free pair of neutral iron and osmium atoms, most stable electronic state found | scalar-relativistic r2SCAN | energy of the second-lowest electron configuration found relative to the lowest at r = 0.8 Å 0.91 eV | energy of the second-lowest electron configuration found relative to the lowest at r = 0.9 Å 0.71 eV | energy of the second-lowest electron configuration found relative to the lowest at r = 1 Å 0.36 eV | energy of the second-lowest electron configuration found relative to the lowest at r = 1.1 Å 0.04 eV | energy of the second-lowest electron configuration found relative to the lowest at r = 1.2 Å 0.34 eV | energy of the second-lowest electron configuration found relative to the lowest at r = 1.3 Å 0.54 eV
gaseous ZnEt(NiPr2)⁺, doublet, cation of: (diisopropylamido)(ethyl)zinc | ωB97X-D3(BJ) | charge on the Zn atom from Hirshfeld population analysis (HPA) 0.57 e | Hirshfeld charge of the ethyl ligand -0.09 e | Hirshfeld charge on the diisopropylamido ligand 0.52 e | Hirshfeld spin population on the Zn atom 0.04 | Hirshfeld ρ_spin(C₂H₅) -0.01 | Hirshfeld spin population on the diisopropylamido ligand 0.97
gas-phase reaction SiCl3CH3 → SiCl2CH2 + HCl | transition-state theory on r2SCAN-D4//PBE0-D3(BJ) with Lindemann falloff (remark: the same calculation in ωB97M-V missed its lab check on main-group rates; the saddle lies below the separated products) | log10(k_uni/s⁻¹) at 300 °C, 100 Pa N2 buffer gas -16.0
amorphous InGaZnO4 cooled from the melt at 270 K/ps, O atom (bonded to 2 In, 1 Ga and 1 Zn; 2.57 Å from the defect) at an O vacancy (charge +2; the missing O was bonded to 2 In and 1 Zn; nearest metals Zn at 2.0 Å, In at 2.0 Å, In at 2.6 Å, Ga at 3.1 Å and Ga at 3.2 Å) | DFT-r2SCAN (remark: not checked against measurements; a learned potential made the glass; without the cell's charged background, about 0.2 eV higher per unit of positive charge; with the core hole its sign may differ) | initial-state O 1s core-level binding energy shift relative to the O average in the defect-free film 0.67 eV | O 1s binding energy shift in the initial-state approximation, relative to the same atom without the defect 0.74 eV
free pair of neutral krypton and thallium atoms, lowest electronic state found, relative to the separated-atom limit | scalar-relativistic PBE0 (remark: not checked against measurements) | pair potential V(r) at r = 0.35 Å 9951.6 eV | pair potential V(r) at r = 0.4 Å 6876.0 eV | pair potential V(r) at r = 0.45 Å 4846.2 eV | pair potential V(r) at r = 0.5 Å 3450.9 eV | pair potential V(r) at r = 0.6 Å 1867.1 eV | pair potential V(r) at r = 0.7 Å 1094.2 eV
(100) face of cubic TaN carrying 5.2 adsorbed fluorine atoms per nm², with no adsorbates beforehand, surface area of 0.77 nm² per cell | rev-vdW-DF2//r2SCAN+rVV10 (remark: r2SCAN+rVV10's magnetism here may be an artefact; the starting surface has a lower form) | E_vac − E_F 5.66 eV | change in work function from the unmodified surface 2.14 eV
a-Al2O3 (7.2 OH/nm²), reaction O-H* + Mo(NtBu)2(NMe2)2 → O-Mo(NtBu)2(NMe2)* + HNMe2 (Mo(NtBu)2(NMe2)2 = bis(tert-butylimido)bis(dimethylamido)molybdenum) at a full inhibitor layer of (dimethylamino)trimethylsilane (bound by SiMe3(NMe2) + H* → SiC3H9* + C2H7N; 2.7 per nm²), less one molecule per cell,, 1.11 nm² surface unit cell, gas-phase pressure of 10 Pa | transition-state theory on r2SCAN+rVV10 (remark: not checked against measurements; a surface atom is drawn up, over an unknown barrier; crowded by its periodic images; from a constrained structure, not a true saddle; one patch of a glass that a learned potential made; the slab has a lower form; the true top may be higher; with estimated vibrations) | log10(net TOF / s⁻¹) at 150 °C, without competing reactions -2.3 | log10(net TOF / s⁻¹) at 250 °C, without competing reactions -2.9 | log10(net TOF / s⁻¹) at 350 °C, without competing reactions -3.4
amorphous In-Zn mixed oxide with a molar In-to-Zn ratio of 1:3, Zn atom (bonded to 4 O; 3.60 Å from the defect) at an O vacancy holding one H (charge +1; as H on metal; the missing O was bonded to 1 In and 3 Zn; nearest metals Zn at 2.0 Å, Zn at 2.0 Å, In at 2.4 Å, Zn at 2.4 Å and Zn at 3.2 Å) | DFT-r2SCAN (remark: not checked against measurements; a learned potential made the glass; without the cell's charged background, about 0.2 eV higher per unit of positive charge; with the core hole its sign may differ) | initial-state Zn 1s core-level binding energy shift relative to the Zn average in the defect-free film -0.19 eV | Zn 1s binding energy shift in the initial-state approximation, relative to the same atom without the defect -0.05 eV
Rh(110) with one top-layer Rh atom replaced by I, iodine relaxes away from the ideal site | rev-vdW-DF2 (remark: metastable, as the impurity lies lower away from the site) | height of I relative to the top atomic plane of the clean surface 0.99 Å | displacement Δr of I from its nominal lattice site 1.50 Å | nearest-neighbor I–Rh distance 2.72 Å | Bader charge of the iodine atom -0.03 e | maximum host-atom displacement 0.05 Å
reaction CoI3(g) + e⁻ → CoI2(g) + I⁻(g) | ωB97M-V//ωB97X-D3(BJ) (remark: not checked against measurements; unsure, as CCSD(T) disagrees) | thermochemical onset at 0 K -2.42 eV
gas-phase reaction CdBr2 → CdBr + Br | a collision-limit estimate on r2SCAN-D4//PBE0-D3(BJ) (remark: not checked against measurements) | log10 k_∞ (s⁻¹), upper bound, 200 °C -19.5 | log10 k_∞ (s⁻¹), upper bound, 300 °C -13.1 | log10 k_∞ (s⁻¹), upper bound, 400 °C -8.6
CHCCHCCH(ads) → CHCCHCC(ads) + H(ads) on the Ru(0001) surface | rev-vdW-DF2 | C-H separation at the saddle point for the dissociating bond 1.60 Å | magnitude of the imaginary frequency at the transition state in the rigid-slab approximation 945 1/cm | q_Bader(ads) at the TS -1.11 e | ΔE_ZPE‡ for the forward reaction -0.14 eV
tetragonal (P42/nmc) Hf0.25Zr0.75O2 with Ge on 3.12% of the cation sites, stress-free, one quasi-random Zr24Hf7GeO64 cell | r2SCAN+rVV10 (remark: not checked against measurements) | smallest pseudocubic lattice constant 5.068 Å | intermediate-length cell edge in the pseudocubic setting 5.069 Å | longest pseudocubic lattice constant 5.193 Å
gaseous CF2CFCF2, name: pentafluoroallyl radical | ωB97X-D3(BJ) | shortest carbon–fluorine bond length 1.316 Å | length of the longest C–F bond 1.342 Å | distance between bonded carbon atoms 1.379 Å
one Mo atom on free-standing monolayer 1H-MoS2 with a vacancy of one Mo and three of its S neighbours (cut from the upper face), TS for passing through the sheet | r2SCAN+rVV10 (remark: a lower path may be missing) | energy required to deform the sheet 1.49 eV
the reaction CHNH* → CNH* + H* on Mo/N-terminated β-Mo2N(001) | harmonic transition-state theory on RPBE//rev-vdW-DF2 | log10(k_1/s⁻¹), forward step, T = 200 °C 7.8 | log10(k_1/s⁻¹), forward step, T = 300 °C 8.7 | log10(k_1/s⁻¹), forward step, T = 400 °C 9.4
Σ9 (114)[1-10] symmetric tilt bicrystal of bcc Mo with interstitial O at the grain boundary, 1 O/(0.21 nm² GB), tension ⊥ GB, T = 0 K, fixed lateral cell, 36-site bicrystal, min. width 4.5 Å, GB–GB distance 14 Å, ε vs. clean bicrystal length, tension > 0 | RPBE (remark: not fully relaxed) | axial stress at an applied strain of 14.25% 13.3 GPa | axial stress at an applied strain of 15% 12.5 GPa
amorphous indium gallium zinc oxide with an atomic ratio of In:Ga:Zn = 10:1:1, O atom (bonded to 3 In; 3.59 Å from the defect) at an O vacancy (charge 0; the missing O was bonded to 3 In; nearest metals In at 1.3 Å, In at 1.9 Å, In at 2.5 Å, In at 3.6 Å and In at 3.6 Å) | HSE06 on r2SCAN geometries (remark: such values missed their lab check; a learned potential made the glass; includes a lasting rearrangement of the glass) | ¹⁷O quadrupole coupling C_Q (eQV_zz/h) 5.02 MHz
Lu8Te (P-62m), r2SCAN structure | DFT-HSE06 | Sharvin conductance per unit area through the (0001) plane 0.527 ×10¹⁵ S/m² | Sharvin conductance per unit area through the (10-10) plane 0.200 ×10¹⁵ S/m² | Sharvin conductance per unit area through the (11-20) plane 0.202 ×10¹⁵ S/m² | Sharvin conductance per unit area through the (10-11) plane 0.487 ×10¹⁵ S/m²
Si5H12 adsorbed on the α-cristobalite SiO2 (101) surface (4.9 single silanols nm⁻²), adsorbed without dissociation, 0.61/nm² | HSE06-D3//r2SCAN+rVV10 (remark: the same calculation in r2SCAN+rVV10 missed its lab check) | adsorption energy, negative when adsorption is favourable -0.70 eV
aqueous-phase Si–Si bond scission in the SiH2(SiH3)-SiH3 cluster model of Si through acid hydrolysis by H3O⁺, direct mechanism with no adduct intermediate, 3 additional explicit waters, etchant concentration 1 mol/L | LC-ωPBE-D3(BJ)/SMD//B3LYP-D4 (remark: this method missed its lab check; probably too high, as the hydronium must stay beside the bond) | Gibbs free energy of the reactant complex relative to the separated reactants at 25 °C 34.2 kJ/mol | activation free energy with respect to the isolated reactants at 25 °C (Si–Si scission with Si–O formation and 2 H transfers) 185.8 kJ/mol | relative Gibbs energy of the post-reaction complex (25 °C, separated reactants as zero) -8.3 kJ/mol
cubic diamond (C), substitutional tin atom, dopant-favourable growth limit, (Δμ_Sn, Δμ_C) = (0, 0.12) eV with respect to the elements | r2SCAN with HSE06 band edges (remark: not converged with the cell's size; not checked against measurements) | charge-state 0 formation energy (E_F at the VB maximum) 14.31 eV | formation energy ΔE_f with the Fermi level at the center of the bandgap 14.31 eV
Ba3Sn5 (Cmcm), relaxed using the r2SCAN functional, b the shortest axis and c the longest | LAK | (ρ₀λ)_a, constant mean free path 50.5 ×10⁻¹⁶ Ω m² | product of bulk resistivity and electron mean free path for current along b, with constant mean free path 38.4 ×10⁻¹⁶ Ω m² | product of bulk resistivity and electron mean free path for current along c, with constant mean free path 35.7 ×10⁻¹⁶ Ω m² | ρ_0λ from the directionally averaged conductivity in the constant-mean-free-path approximation 40.6 ×10⁻¹⁶ Ω m²
TiI* + H* → Ti* + HI* on an Al-terminated Al3Ti(110) slab | harmonic transition-state theory on r2SCAN+rVV10//rev-vdW-DF2 (remark: the same calculation in rev-vdW-DF2 missed its lab check on barriers) | log10 of the reverse reaction rate per site in s⁻¹ at unit coverages and 300 °C 12.6
the reaction Co(iPr-dad)2(g) + SiH3CH3(g) → CoSi(s) + 2 CH3CH(CH3)NCCHNC(CH3)CH3(g) + 1/2 C2H4(g) + 4 H2(g), iPr-dad: 1,4-diisopropyl-1,4-diazabutadiene | ωB97M-V with measured sublimation enthalpies and rev-vdW-DF2's formation energy of the solid (remark: this method missed its lab check) | ΔH(298 K) of reaction 3.09 eV
Mg-substituted polar orthorhombic ZrO2 with Mg on 3.12% of cation sites and 1.56% of the O sites vacant to compensate it, (111) layer strained biaxially by -1%, random alloy modelled by a single Zr31MgO63 SQS, no domain walls, long axis as 1 and polarization direction as 3, fluorite taken as the nonpolar reference | DFT-r2SCAN (remark: not checked against measurements) | effective piezoelectric coefficient d33,f of a clamped film along the film normal -3.15 pm/V
gas-phase dissociation AlMe3(OMe2)⁺ → AlMe3 + Me2O⁺ | ωB97M-V//ωB97X-D3(BJ) (remark: not checked against measurements) | fragmentation energy at 0 K 2.73 eV
Pca2₁ HfO2 with 6.25% Si on the cation sites, (001) layer strained biaxially by 0%, random alloy modelled by a single Hf30Si2O64 SQS, no domain walls, long axis as 1 and polarization direction as 3, fluorite taken as the nonpolar reference | DFT-PBEsol (remark: not checked against measurements) | effective piezoelectric coefficient d33,f of a clamped film along the film normal -4.82 pm/V
gaseous ScMe2, name: dimethylscandium | CCSD(T)//ωB97X-D3(BJ) (remark: not checked against measurements; spin-contaminated) | electron affinity E(optimized neutral) − E(optimized anion) 0.95 eV | vertical detachment energy (VDE) of the anion 0.96 eV
free pair of neutral antimony and rhenium atoms, lowest-lying state found, unrestricted orbitals | scalar-relativistic CCSD(T) (remark: less sure, as one determinant describes the pair poorly; unlike r2SCAN's) | net number of unpaired electrons at 2.4 Å 2
adsorbate-free Si(001)-(2×1) strained biaxially by −1.5% in the surface plane, reaction P (adatom) + Si (top layer) → P (top layer) + Si (adatom) (an adatom's exchange into the top layer), A = 2.29 nm² per surface cell | transition-state theory on HSE06-D3(BJ)//r2SCAN+rVV10 (remark: not checked against measurements; its electronic state is in doubt) | decadic logarithm of the kinetic constant for passing over the barrier, k in s⁻¹, at 400 °C 5.3 | decadic logarithm of the kinetic constant for passing over the barrier, k in s⁻¹, at 600 °C 7.1 | decadic logarithm of the kinetic constant for passing over the barrier, k in s⁻¹, at 800 °C 8.2 | decadic logarithm of the kinetic constant for passing over the barrier, k in s⁻¹, at 1000 °C 9.0
the gas-phase reaction Ag(OH) → Ag + OH | ωB97M(2)//PBE0-D3(BJ) (remark: not checked against measurements) | bond dissociation energy at 298 K (as an enthalpy) 238.2 kJ/mol